Simulation summary

formula; symmetry; case; functional; result
Ru; P63/mmc, No. 194; Cl-Cl pair (Cl off-centre on a vacant Ru site), 96 sites, pair separation 2.84 Å, site-to-site distance 2.71 Å, zero shared host neighbours, each Cl 3-fold coordinated by Ru; r2SCAN; "relaxation volume difference ΔΩ_rel (pair minus sum of isolated defects) 0.0 Å3; maximum displacement d_max of the host atoms 0.13 Å; Bader charge on Cl -0.48 e; d_min(Cl-Ru) 2.30 Å; off-center displacement of Cl 0.56 Å"
RuAl; Pm-3m, No. 221; Cu-N pair (Cu on Ru's site and interstitial N), CsCl-type structure, 108-site supercell, separation 2.18 Å, 2 shared host neighbours, N with 2 Al and 3 Ru neighbours; r2SCAN; "relaxation volume difference ΔΩ_rel (pair minus sum of isolated defects) 0.5 Å3; maximum displacement d_max of the host atoms 0.33 Å; Bader charge on Cu -0.40 e; d_min(Cu-Al) 2.62 Å; off-center displacement of Cu 0.04 Å; Bader charge on N -1.72 e"
Cu; Fm-3m; V-N pair (V on Cu's site and interstitial N), 108-site supercell, 4.08 Å apart, sharing 1 host neighbour, N beside 6 Cu; r2SCAN; "relaxation volume difference ΔΩ_rel (pair minus sum of isolated defects) -0.1 Å3; maximum displacement d_max of the host atoms 0.15 Å; Bader charge on V 1.03 e; d_min(V-Cu) 2.52 Å; off-center displacement of V 0.04 Å; Bader charge on N -1.21 e"
Mo; Im-3m, No. 229; Ti-Cl pair (Ti on Mo's site and Cl on Mo's site), d = 2.40 Å vs 2.73 Å on the ideal lattice, 1 host neighbor in common, 108-site cell; r2SCAN; "relaxation volume difference ΔΩ_rel (pair minus sum of isolated defects) 0.9 Å3; maximum displacement d_max of the host atoms 0.08 Å; Bader charge on Ti 1.19 e; d_min(Ti-Mo) 2.73 Å; off-center displacement of Ti 0.03 Å; Bader charge on Cl -0.83 e"
Al; Fm-3m, No. 225; Co-N pair (Co on Al's site and interstitial N), supercell of 108 sites, pair distance 3.46 Å, 2 shared host neighbours, N with 4 neighbouring Al; r2SCAN; "relaxation volume difference ΔΩ_rel (pair minus sum of isolated defects) 1.2 Å3; maximum displacement d_max of the host atoms 0.18 Å; Bader charge on Co -1.37 e; d_min(Co-Al) 2.65 Å; off-center displacement of Co 0.12 Å; Bader charge on N -2.47 e"
NiSi; Pnma, No. 62; Al-N pair (Al on Si's site and N off-centre on a vacant Ni site), MnP-type lattice, 96-site supercell, 4.05 Å apart on sites 3.48 Å apart, with 1 host neighbour(s) in common, N next to 3 Si and 1 Ni; r2SCAN; "relaxation volume difference ΔΩ_rel (pair minus sum of isolated defects) 0.3 Å3; maximum displacement d_max of the host atoms 0.54 Å; Bader charge on Al 1.95 e; d_min(Al-Ni) 2.37 Å; off-center displacement of Al 0.12 Å; Bader charge on N -2.19 e"